DFT results

layer of atomic F on the Al-terminated γ-TiAl(110) surface, indices of the four-atom cell, 10.2 F atoms/nm²; r2SCAN+rVV10 on rescaled rev-vdW-DF2 geometries (remark: the same calculation in rev-vdW-DF2 missed its lab check on pure metals; the slab may have a lower magnetic state); mean adsorption energy per adsorbed F atom with respect to gaseous HF minus 0.5 H2, negative = exothermic: -1.87 eV